DFT results

WAlC2 [P3m1]
functional: r2SCAN
a-axis lattice constant: 3.308 Å
cell length c: 5.324 Å

CoTa<sub>2</sub> [I4/mcm, No. 140]
functional: r2SCAN
electronic DOS in a window of about ±0.2 eV centered on the Fermi energy: 0.833 states/eV per atom

HfSe<sub>2</sub>Te<sub>2</sub>Ti [Cm, No. 8], two-dimensional structure, N = 3 layers
functional: r2SCAN+D3(BJ)
electron work function: 5.10 eV

Ca<sub>2</sub>CuPd<sub>2</sub> [Fdd2, No. 43]
functional: PBEsol
Θ<sub>D</sub> (elastic): 257.2 K

GaSe2 [P-1], sheet, 2 layers
functional: rVV10
energy of cleavage: 0.39 J m-2

Co<sub>4</sub>Ge<sub>2</sub>Ru<sub>3</sub>Si<sub>2</sub> [P3m1, No. 156], platinum on the ruthenium site (Pt<sub>Ru</sub>) (7-fold site), on 1 of 9 sublattice sites
functional: PBEsol+DMFT
highest long-lived on-site d-electron moment in the paramagnetic (PM) phase: 1.065 Bohr magnetons
maximum instantaneous local moment of a d shell: 1.700 Bohr magnetons

CN<sub>2</sub>Ti<sub>3</sub>(100) surface [P4/nmm, No. 129], 7.5 Å slab
functional: HSE12s
computed band-gap energy: 0.00 eV

Ir<sub>3</sub>Ni<sub>3</sub>Zr<sub>2</sub> [Pmmm, No. 47], iron on the iridium site (Fe<sub>Ir</sub>) (site 3 of 3), dopant: Fe, 8.33%
functional: r2SCAN
a-axis lattice constant: 3.876 Å
lattice constant b: 3.880 Å
cell length c: 7.602 Å
mean dopant–neighbour distance over the 12 closest atoms: 2.728 Å
relative change in volume per atom: -0.010 %

Cd<sub>2</sub>HgMg<sub>2</sub>S<sub>5</sub>(010) surface [Cm, No. 8], 8.2 Å slab
functional: PBEsol+D3(BJ)
E<sub>vac</sub> − E<sub>CBM</sub>: 4.15 eV

L12 Ir<sub>3</sub>Ti(111) surface, 6.6 Å slab
functional: LDA
electronic DOS in a window of about ±0.2 eV centered on the Fermi energy: 1.175 states/eV per atom

anhydrous magnesium sulfate [Pmn2<sub>1</sub>, No. 31], neutral oxygen-site vacancy (V<sub>O</sub>) (site 1 of 3), 24-atom simulation cell, with respect to the elemental phases
functional: PBEsol+D3(BJ)
remark: doubtful: it includes the strain energy of another functional's geometry
energy of formation: 2.92 eV

CuNiTe [P4/nmm, No. 129]
functional: PET-OMat-S (machine-learned potential)
K<sub>0</sub>: 97 GPa

AgAuMg<sub>2</sub>(110) surface [Fm-3m, No. 225], 13.9 Å slab
functional: r2SCAN
computed band-gap energy: 0.00 eV

Ag<sub>8</sub>ScZn<sub>2</sub>(110) surface [C2/m, No. 12], 7.9 Å slab
functional: optPBE-vdW
remark: doubtful: it includes the strain energy of another functional's geometry
γ<sub>surf</sub>: 1.12 J m-2

delafossite silver aluminium oxide [R-3m, No. 166], zinc on the aluminum site (Zn<sub>Al</sub>), on 1 of 7 sublattice sites
functional: PBEsol
substitutional energy: 5.27 eV

sodium azide [C2/m, No. 12]
functional: LDA
computed band-gap energy: 3.90 eV